DFT results

formula; space group; case; functional; result
trigonal SrPdWO6; P312; at 600 K; r2SCAN meta-GGA; "frequency below which heat is carried (50%) 60 cm-1; frequency below which heat is carried (90%) 190 cm-1"
trigonal Ca3TeS2; P-3m1; free carriers (electrons); r²SCAN+SOC; "Seebeck coefficient at 900 K (doping 1e+18 per cm³) -642 μV/K; Seebeck coefficient at 900 K (doping 1e+19 per cm³) -444 μV/K; Seebeck coefficient at 900 K (doping 1e+20 per cm³) -251 μV/K; Seebeck coefficient at 900 K (doping 1e+21 per cm³) -89 μV/K"
Pb2Ge(SeO3)4; P21/c; at 600 K; r2SCAN meta-GGA; "frequency below which heat is carried in 100 nm grains (50%) 33 cm-1; frequency below which heat is carried in 100 nm grains (90%) 277 cm-1"
TaRhSn; F-43m; -; HSE06+SOC; undoped conductivity over relaxation time (900 K) 0.0017 ×10¹⁸ per Ω m s